Calculated properties

monolayer WS2, one impact of a neutral 35 eV Ar atom, incident along the normal, aimed at a point 0.1 Å from the highest atom, which is S, on a line that passes 0.10 Å from S at the top and 1.73 Å from W 1.6 Å below the top, slab at 0 K by r2SCAN+rVV10 on r2SCAN geometries (remark: not checked against measurements; one trajectory, not a mean) → net energy change of the relaxed slab plus any departed species at rest, relative to the pristine slab and the free projectile 12.15 eV
clean Si0.5Ge0.5(100) with the p(2×2) buckled-dimer reconstruction, one impact of a neutral 50 eV Ar atom, incident at 55° from the normal, on a line that passes 0.66 Å from Si 3.0 Å below the top and 1.91 Å from Si 1.8 Å below the top, slab at 0 K by r2SCAN+rVV10 on r2SCAN geometries (remark: not checked against measurements; not converged with the k-mesh; one trajectory, not a mean) → net energy change of the relaxed slab plus any departed species at rest, relative to the pristine slab and the free projectile 8.27 eV
clean (-111) surface of monoclinic HfO2, one impact of a neutral 5 eV Cl atom, incident along the normal, on a line that passes 0.80 Å from O 1.2 Å below the top and 1.59 Å from Hf 1.2 Å below the top, slab at 0 K by r2SCAN+rVV10 on r2SCAN geometries (remark: not checked against measurements; one trajectory, not a mean) → lasting energy change of the relaxed slab holding the Cl and whatever left it, at rest, relative to the untouched slab and the free projectile -1.54 eV
a-SiO2 with 2.1 OSi(CH3)3 and 2.1 OH per nm², one impact of a neutral 50 eV Ar atom, incident along the normal, aimed at a point 0.1 Å from the highest Si atom, on a line that passes 1.55 Å from H 1.8 Å above the top and 1.67 Å from H 1.9 Å above the top, slab at 0 K by PBEsol on r2SCAN geometries (remark: not checked against measurements; a longer run might end differently; one trajectory, not a mean; a learned potential made the glass) → net energy change of the relaxed slab plus any departed species at rest, relative to the pristine slab and the free projectile 3.81 eV
β-Si3N4(0001) with 6.0 NH2 and 6.0 NH per nm², after adding 2.7 HCl per nm², one impact of a neutral 50 eV Ar atom, incident along the normal, on a line that passes 1.67 Å from Cl 1.9 Å above the top and 1.51 Å from H 0.5 Å above the top, slab at 0 K by RPBE on r2SCAN geometries (remark: not checked against measurements; a longer run might end differently; one trajectory, not a mean) → lasting energy change of the relaxed slab holding the Ar and whatever left it, at rest, relative to the untouched slab and the free projectile 12.05 eV